Calculated properties

MgTlO6I [P312], neutral Tl interstitial, 27-atom cell, from the pure elements
functional: HSE06
remark: doubtful: it includes the strain energy of another functional's geometry
defect formation enthalpy ΔH_f: 3.69 eV

HfZr4N [P-1], (110) surface, 7.4 Å film
functional: PET-OMAD-S (machine-learned potential)
E_surf: 1.78 J m-2

Ge2Si3C5 [Imm2], sheet, 2 layers
functional: LDA
DOS within ~0.2 eV of E_F: 0.141 states/eV per atom

CoIn2 [I4/mcm], (101) surface, 6.3 Å film
functional: PBEsol+SOC
remark: doubtful: the cells may differ in a second way, such as a distortion that only some of them made, so their differences needn't come from the stated change
maximum spin magnetic moment on a single atom: 0.829 Bohr magnetons